First-principles data

compound, space group, method, remark, formation energy [eV per atom]
C14H8Te2, P21/c, PBEsol+D3(BJ), doubtful: it includes the strain energy of another functional's geometry, 0.17
SnSrSb₂O₈, "C2/m, no. 12", MACE-MPA-0 (machine-learned potential), -, -1.76